Computed values

DD-r²SCAN predicts that P on Al's site in wurtzite AlN in P63mc (net spin 0 μB at charge 0 and 1 μB at charge -1) (remark: one charge is never the lowest (negative U); the carrier changes its orbital on the way; such barriers missed their lab check, and real ones can be far lower) has a Marcus capture barrier (electron capture at charge 0) of 0.05 eV.

DD-r²SCAN gives a substitutional arsenic impurity paired with a substitutional phosphorus impurity in diamond-cubic germanium in Fd-3m (M_tot = 1 μ_B at q = +1, M_tot = 0 μ_B at q = 0, metastable state at q = 0) (remark: the pair isn't bound at some charges; such barriers missed their lab check, and real ones can be far lower) a Marcus capture barrier (electron capture at charge +1) of 0.06 eV, a classical capture barrier from the configuration-coordinate curves (hole capture at charge 0) of 0.08 eV and a Marcus capture barrier (hole capture at charge 0) of 0.12 eV.

DD-r²SCAN gives an aluminum-site vacancy in rhombohedral perovskite lanthanum aluminate (M_tot = 2 μ_B at q = +1, M_tot = 1 μ_B at q = 0, metastable state at q = 0) (remark: the same atoms are lower as another defect; the carrier changes its orbital on the way; such barriers missed their lab check, and real ones can be far lower) a Marcus capture barrier (electron capture at charge +1) of 2.49 eV and a Marcus capture barrier (hole capture at charge 0) of 0.00 eV.

HISS predicts that technetium replacing zirconium in monoclinic zirconia (M_tot = 2 μ_B at q = -3, M_tot = 1 μ_B at q = -4, metastable state at q = -3) (remark: one charge is never the lowest (negative U); the carrier changes its orbital on the way; one vibration describes it poorly; such barriers missed their lab check, and real ones can be far lower) has a Marcus capture barrier (electron capture at charge -3) of 0.12 eV.

r2SCAN gives Rh on Hf's site in HfZrO4 in Pc (net spin 0 μB at charge -3 and 1 μB at charge -4, in a metastable form at charge -3) (remark: it has rearranged away from the named sites; one charge is never the lowest (negative U); the host also self-traps holes; from an extrapolated curve; such barriers missed their lab check, and real ones can be far lower) a Marcus capture barrier (hole capture at charge -4) of 1.15 eV.

DD-r²SCAN gives gold replacing gallium in β-gallium oxide (6-fold O-coordinated Ga site, mean distance 2.00 Å, total magnetic moment 0 μB for q = 0 and 1 μB for q = -1) (remark: the host also self-traps holes; such barriers missed their lab check, and real ones can be far lower) a Marcus capture barrier (hole capture at charge -1) of 0.92 eV.

r2SCAN predicts that ruthenium replacing cadmium in cubic cadmium telluride (M_tot = 3 μ_B at q = +1, M_tot = 4 μ_B at q = 0, metastable state at q = +1) (remark: a lower electronic state was found; from an extrapolated curve; such barriers missed their lab check, and real ones can be far lower) has a Marcus capture barrier (electron capture at charge +1) of 0.81 eV, a classical capture barrier from the configuration-coordinate curves (hole capture at charge 0) of 0.00 eV and a Marcus capture barrier (hole capture at charge 0) of 0.00 eV.

HSE06 gives arsenic replacing oxygen in alpha-alumina in R-3c (M_tot = 0 μ_B at q = +3, M_tot = 1 μ_B at q = +2, metastable state at q = +2) (remark: it has rearranged away from the named sites; one charge is never the lowest (negative U); such barriers missed their lab check, and real ones can be far lower) a Marcus capture barrier (electron capture at charge +3) of 0.43 eV, a classical capture barrier from the configuration-coordinate curves (hole capture at charge +2) of 1.04 eV and a Marcus capture barrier (hole capture at charge +2) of 0.90 eV.

HSE06 predicts that C on La's site in hexagonal La2O3 in P-3m1 (net spin 2 μB at charge +3 and 1 μB at charge +2) (remark: the same atoms are lower as another defect; the host also self-traps holes; from an extrapolated curve; such barriers missed their lab check, and real ones can be far lower) has a Marcus capture barrier (hole capture at charge +2) of 0.09 eV.

r2SCAN gives iridium replacing gallium in zinc-blende gallium phosphide in F-43m (μ_tot(q = -1) = 3 μB, μ_tot(q = -2) = 2 μB) (remark: the spin is unsure; such barriers missed their lab check, and real ones can be far lower) a Marcus capture barrier (electron capture at charge -1) of 0.02 eV.

HSE06 gives bismuth replacing yttrium in bixbyite yttrium oxide (Y site with 6 O ligands, mean bond length 2.28 Å, net spin moment 1 μB when the charge is -1 and 0 μB when it is -2, metastable geometry at charge -1) (remark: one charge is never the lowest (negative U); the host also self-traps holes; such barriers missed their lab check, and real ones can be far lower) a Marcus capture barrier (hole capture at charge -2) of 2.27 eV.

HSE06 predicts that Mg on Hf's site next to Ti on Hf's site in monoclinic HfO2 in P21/c (net spin 1 μB at charge -1 and 0 μB at charge -2) (remark: one charge is never the lowest (negative U); from an extrapolated curve; such barriers missed their lab check, and real ones can be far lower) has a Marcus capture barrier (electron capture at charge -1) of 2.34 eV.